DFT results

r2SCAN+rVV10 on rev-vdW-DF2 geometries run on bare Ir(111) surface, ordered monolayer of the amine C4H11N (R-NH2 → RNH2*, R = butyl), 3.93 molecules per nm², 1 per cell (remark: not checked against measurements) finished: work function of the uncoated surface = 5.63 eV